DFT results

[PET-OMat-S (machine-learned potential)] GaNbO₄ (Pnc2): lowest optical phonon at the zone centre (negative if imaginary) = 106.8 cm⁻¹
[r²SCAN+rVV10] AsLiSr (P6₃/mmc): calculated smallest direct gap = 1.686 eV
[mBEEF] In₃N₇Sc₄ (I4/mmm), external pressure of 6 GPa: mean electron mass = 0.36 electron masses
[GGA-PBEsol] Co₃Ni₂Rh (P3m1): density of states within about 0.2 eV of the Fermi level = 1.273 states/eV per atom, spin polarisation near the Fermi level = -46.15 %, largest spin moment on one atom = 1.747 μB
[r²SCAN] Ta2Rh2In (I4/mmm): energy of formation = -0.48 eV per atom
[MVS] Hg₄SSe₃ (Cc) (remark: doubtful): hole mass (harmonic mean over directions) = 0.801 m_e
[GGA-PBEsol] Se₄V₂Zn (C2/m): volume = 17.8 Å³ per atom
[GGA-PBEsol] MgN₂Ti (I4̄2d): shear modulus (Hill average) = 59.04 GPa, Young's modulus (Hill average) = 156.2 GPa, elastic constant C11 = 203.1 GPa, elastic constant C12 = 111.5 GPa, elastic constant C13 = 127.1 GPa
[HSE06+D3] CO2 (Pbcn), at 1 GPa: calculated smallest direct gap = 8.409 eV
[PET-OMat-S (machine-learned potential)] GeLaPtSi (Cmcm): shear modulus (Hill average) = 50.57 GPa, Young's modulus (Hill average) = 130.2 GPa, Poisson's ratio (Hill average) = 0.287, longitudinal speed of sound in a polycrystal = 4.389 km/s, transverse speed of sound in a polycrystal = 2.399 km/s, elastic Debye temperature = 290.8 K
[revTPSS] CsN₂V (Fd3̄m), +1% strain along the [110] axis, no transverse cell relaxation: calculated smallest direct gap = 0.640 eV
[GGA-PBEsol] CoMnV₆ (Cmmm), external pressure of 7.5 GPa: volume = 11.6 Å³ per atom
[HSE06+D3] CSe₂ (Pbcn) (remark: doubtful): mean electron mass = 1.24 electron masses
[PET-OMAD-S (machine-learned potential)] rorisite (CaClF) (P4/nmm), (001) biaxial strain, ε = +2.4%: lowest optical phonon at the zone centre (negative if imaginary) = 120.8 cm⁻¹
[r²SCAN] Co₃Pt (I4/mmm): density of states within about 0.2 eV of the Fermi level = 0.888 states/eV per atom, spin polarisation near the Fermi level = -69.60 %, largest spin moment on one atom = 2.005 μB
[HSE] NbSn4S8Se2 (P3m1), +3% shear strain between [11-20] and [0001]: calculated band gap = 0.00 eV
[GGA-PBEsol] Ag₈Pb (I4/mmm): volume = 17.8 Å³ per atom
[DFT-LDA] AgLiN₂Pb (P4̄m2): volume = 14.6 Å³ per atom
[PBE0] As₂Se₃ (C2/m): calculated band gap = 1.61 eV [observed: As2Se3 (phase not stated): optical gap = 1.78 eV (single crystal, 298 K, photon energy where absorption coefficient is 100 cm-1)]
[GGA-PBEsol] MgPt2Al (P4/mmm): density of states within about 0.2 eV of the Fermi level = 0.280 states/eV per atom, mean Fermi velocity = 7.453 10⁵ m/s, shear modulus (Hill average) = 68.69 GPa, Young's modulus (Hill average) = 180.3 GPa, elastic constant C11 = 251.0 GPa, elastic constant C12 = 96.74 GPa
[HSE] 2H-MoTe₂, (112̄0) biaxial strain, ε = +0.75% (remark: doubtful): mean electron mass = 0.50 electron masses
[r²SCAN] Al₅As₄In₂P₃ (R3m): mean electron mass = 0.35 electron masses
[GGA-PBEsol] IrO₄Rb₄ (C2/m): largest spin moment on one atom = 1.132 μB
[HSE12s] Mg₂Pd₃Pt (Cmmm), (001) biaxial strain, ε = +1.5%: calculated band gap = 0.00 eV
[PBEsol+DMFT] PbNiBiF (P4/nmm), -0.75% uniaxial strain along [001]: largest lasting moment of a d shell in the paramagnet = 0.134 μB, largest instantaneous moment of a d shell = 0.977 μB, mass enhancement of the quasiparticles = 1.416
[MACE-MPA-0 (machine-learned potential)] AgIr₇ (Fm3̄m): energy of formation = 0.22 eV per atom
[r²SCAN] Cr₂MoWZr₂ (C2/m): lattice constant a = 9.015 Å, lattice constant b = 5.163 Å, lattice constant c = 5.302 Å, density = 9.394 g/cm³, mean distance to the nearest neighbour = 2.733 Å, β of the conventional cell = 125.8 °
[SevenNet-l3i5+D3(BJ) (machine-learned potential)] C₆Cl₄S₄ (P2₁/c), uniaxial [001] strain of +1.2% (remark: doubtful: it relaxed to a cell whose proportions differ from the given one's by over 8%): volume = 19.5 Å³ per atom
[GGA-PBEsol] GaPtTi (P6₃/mmc): density of states within about 0.2 eV of the Fermi level = 0.592 states/eV per atom
[MACE-MPA-0 (machine-learned potential)] Cu₂O₅Sr₃ (Immm): volume = 14.4 Å³ per atom
[PBE0-1/3] Cd₄SSe₂Te (P4̄m2), uniaxial [001] strain of +0.5%: calculated smallest direct gap = 2.582 eV
[HSE] Cd₂Cu₄S₂Se₆SiSn (Cm), uniaxial [001] strain of +1%: calculated band gap = 1.22 eV